Computed values

a free-standing HfO2 slab (parent phase: monoclinic P21/c, orientation: (011), cation layers: 8) (1 × (O → NH) per face per cell, cell area 37 Å²) was studied in r2SCAN+rVV10 (remark: not checked against measurements), where its spacing between cation layers 1 and 2 (counted from the surface, mean of both faces) equals 1.291 Å, its spacing between cation layers 2 and 3 (counted from the surface, mean of both faces) equals 2.244 Å, its spacing between cation layers 3 and 4 (counted from the surface, mean of both faces) equals 1.484 Å and its spacing between cation layers 4 and 5 (counted from the surface, mean of both faces) equals 2.166 Å.
Within r2SCAN+rVV10, a free-standing ZrO2 slab (parent phase: monoclinic P21/c, orientation: (110), cation layers: 12) (pristine surface) (remark: not checked against measurements) is found to have a spacing between cation layers 1 and 2 (counted from the surface, mean of both faces) of 1.273 Å, a spacing between cation layers 2 and 3 (counted from the surface, mean of both faces) of 2.271 Å, a spacing between cation layers 3 and 4 (counted from the surface, mean of both faces) of 1.452 Å, a spacing between cation layers 4 and 5 (counted from the surface, mean of both faces) of 2.156 Å, a spacing between cation layers 5 and 6 (counted from the surface, mean of both faces) of 1.500 Å and a spacing between cation layers 6 and 7 (counted from the surface, mean of both faces) of 2.136 Å.
Within r2SCAN+rVV10, a free-standing Hf0.5Zr0.5O2 slab (parent phase: monoclinic P21/c, orientation: (-111), cation layers: 6) (alternating Hf and Zr planes, bare surfaces) (remark: not checked against measurements) is found to have a spacing between cation layers 1 and 2 (counted from the surface, mean of both faces) of 3.162 Å, a spacing between cation layers 2 and 3 (counted from the surface, mean of both faces) of 3.149 Å and a spacing between cation layers 3 and 4 (counted from the surface, mean of both faces) of 3.150 Å.